{"formula": "alpha-gallium(III) nitride", "case": "Ru_Ga", "xc": "DD-RSH-CAM", "distance from the Ru atom to its nearest neighbour, N (charge 0) [Å]": 1.98, "displacement of the Ru atom from the lattice site (charge 0) [Å]": 0.11, "distance from the Ru atom to its nearest neighbour, N (charge -1) [Å]": 2.10, "displacement of the Ru atom from the lattice site (charge -1) [Å]": 0.15}
{"formula": "added Au atom in a-Si:H (H content 10 at.%)", "case": "net charge 0, mean of per-cell minimum-energy sites", "xc": "DD-PBE0 on r2SCAN geometries", "remark": "not checked against measurements; a learned potential made the glass; charge or spin leaves the guest in some cells; the glass settled further in some cells", "solution energy (against a free Au atom) [eV]": -3.03}
{"formula": "Al(CH3)Cl2* on Al/Ni-terminated NiAl(110)", "xc": "RPBE//rev-vdW-DF2", "remark": "the same calculation in rev-vdW-DF2 missed its lab check", "adsorption energy (negative if bound) [eV]": -0.63, "formation energy (against Al(s), CH4(g), HCl(g) and H2(g)) [eV]": -2.05}
{"formula": "4H-carborundum", "sg": "P63mc", "case": "N_i, total spin moment of 1 μB in the 0 charge state and 0 μB in the -1 charge state, with a metastable structure in the -1 charge state", "xc": "HISS", "remark": "such barriers missed their lab check, and real ones can be far lower", "classical capture barrier from the configuration-coordinate curves (electron capture at charge 0) [eV]": 0.01, "Marcus capture barrier (electron capture at charge 0) [eV]": 0.00, "Marcus capture barrier (hole capture at charge -1) [eV]": 0.85}
{"formula": "gaseous PH⁻", "case": "doublet, anion of: phosphorus monohydride", "xc": "ωB97X-D3(BJ)", "Hirshfeld charge on the P atom [e]": -0.89, "Hirshfeld charge on the H atom [e]": -0.11, "Hirshfeld spin population on the P atom": 0.96, "Hirshfeld spin population on the H atom": 0.04}
{"formula": "Zr–Xe pair (neutral atoms, isolated)", "case": "energies in the center-of-mass system, collision at zero impact parameter, lowest state found", "xc": "scalar-relativistic MP2", "remark": "not checked against measurements", "distance of closest approach (at 1000 eV) [Å]": 0.709, "distance of closest approach (at 3000 eV) [Å]": 0.505}
{"formula": "gaseous GeCl3(SMe)⁺", "case": "doublet, cation of: trichloro(methanethiolato)germane", "xc": "ωB97X-D3(BJ)", "zero-point energy [eV]": 1.173}
{"formula": "reaction Ti(N(CH3)2)4* → Ti(N(CH3)2)3* + N(CH3)2* on Si-terminated C54-TiSi2(111) precovered with 17.6 Ti per nm²", "case": "surface cell area 1.82 nm²", "xc": "RPBE//rev-vdW-DF2", "remark": "the barrier may be too high, as the path starts above the reactants' lowest state; the program warned about an electronic state; the clean surface was searched harder than the layer; it binds differently on the clean surface", "energy of the transition state less that on the clean surface, both relative to the gas [eV]": -0.61}
{"formula": "bare (110) face of tungsten", "case": "AlCl3 adsorbed on a full inhibitor layer of (dimethylamino)trimethylsilane (bound by SiMe3(NMe2) → SiC5H14N* + ½ H2; 2.0 per nm²), 1.48 nm² supercell", "xc": "transition-state theory on optB88-vdW//r2SCAN+rVV10", "remark": "not checked against measurements; with estimated vibrations", "Arrhenius activation energy of molecular desorption (250 °C) [eV]": 1.43, "log10 of the rate constant of molecular desorption in s⁻¹ (150 °C)": -0.4, "log10 of the rate constant of molecular desorption in s⁻¹ (250 °C)": 2.9, "log10 of the rate constant of molecular desorption in s⁻¹ (350 °C)": 5.1}
{"formula": "polar dissociation of an isolated SnCl3(NSi2H6) molecule to SnCl2(NSi2H6)⁺ and Cl⁻ by electron impact", "xc": "B2GP-PLYP-D3(BJ)//ωB97X-D3(BJ)", "remark": "not checked against measurements", "thermochemical threshold energy at 0 K [eV]": 7.94}
{"formula": "an adlayer of NiCp on Si-terminated NiSi2(111)", "case": "1.15 nm² cell", "xc": "r2SCAN+rVV10//rev-vdW-DF2", "remark": "not checked against measurements; may be too high, as it was run without spin", "mean formation energy per adsorbate (0.9 per nm², against Ni(s), CH4(g) and H2(g)) [eV]": 5.27, "mean formation energy per adsorbate (1.7 per nm², against Ni(s), CH4(g) and H2(g)) [eV]": 5.22, "mean formation energy per adsorbate (2.6 per nm², against Ni(s), CH4(g) and H2(g)) [eV]": 5.21, "mean formation energy per adsorbate (3.5 per nm², against Ni(s), CH4(g) and H2(g)) [eV]": 5.59, "mean formation energy per adsorbate (5.2 per nm², against Ni(s), CH4(g) and H2(g)) [eV]": 6.60}
{"formula": "Ru(0001) with one hcp-bound O atom per four top-layer Ru atoms (2×2 periodicity)", "case": "Cl atom (in ClP; bonded to P) of reacted PCl3 (split into ClP (on O and Ru) and 2 × Cl (on Ru)), coverage = 0.99/nm2", "xc": "r2SCAN ΔSCF on r2SCAN+rVV10 geometries", "remark": "not checked against measurements; other products may be lower", "core-level Cl 2p3/2 binding-energy shift (relative to Cl bonded to P in gaseous PCl3, after adding the adsorbate-free surface's work function) [eV]": -2.61, "initial-state part of the Cl 2p3/2 shift (relative to Cl bonded to P in gaseous PCl3, after adding the adsorbate-free surface's work function) [eV]": -0.18, "final-state (screening) part of the Cl 2p3/2 shift (relative to Cl bonded to P in gaseous PCl3, after adding the adsorbate-free surface's work function) [eV]": -2.43}
{"formula": "a 3-atom Bi cluster on Cu(111)", "case": "lowest form found, unreacted with the surface", "xc": "r2SCAN+rVV10", "remark": "this method missed its lab check", "binding energy per atom against isolated adatoms (positive if bound) [eV]": 0.26, "energy to detach one atom as an isolated adatom [eV]": 0.47, "binding energy per atom against free atoms (positive if bound) [eV]": 3.24}
{"formula": "underdense amorphous InGaZnO4 of density 5.24 g/cm³", "case": "Ga atom (bonded to 4 O; 3.24 Å from the defect) at interstitial H (charge +1; as a hydroxyl; nearest metals Zn at 2.4 Å, In at 2.6 Å, In at 2.9 Å, In at 3.1 Å and Ga at 3.2 Å)", "xc": "r²SCAN", "remark": "not checked against measurements; a learned potential made the glass; without the cell's charged background, about 0.2 eV higher per unit of positive charge; with the core hole its sign may differ", "initial-state Ga 1s binding-energy shift (relative to its element's mean in the defect-free film) [eV]": 0.04, "initial-state Ga 1s binding-energy shift (relative to the same atom without the defect) [eV]": 0.08}
{"formula": "O-vacancy defect near the interface of an amorphous La2O3 film on amorphous SiO2", "case": "0.5 Å into the amorphous La2O3 from interface 1, total charge 0, reaction: the O vacancy + H2 → 2 H on its cations", "xc": "r2SCAN+rVV10 + transition-state theory with a kT/h prefactor", "remark": "one path at one site in one model; not checked against measurements", "log10 of the zero-point-corrected reverse rate per second (at 125 °C)": 0.4, "log10 of the zero-point-corrected reverse rate per second (at 400 °C)": 5.7}
{"formula": "anatase TiO2 with 1 Ca for Ti and 1 O vacancy in 12 formula units", "case": "lowest arrangement found, stress-free, space group Cm, the ideal anatase cell's axes a ≤ b", "xc": "r2SCAN+rVV10", "remark": "not checked against measurements", "lattice constant a [Å]": 3.764, "lattice constant b [Å]": 3.775, "lattice constant c [Å]": 9.912, "volume per formula unit [Å³]": 35.21, "largest deviation of a cell angle from 90° [degrees]": 0.3}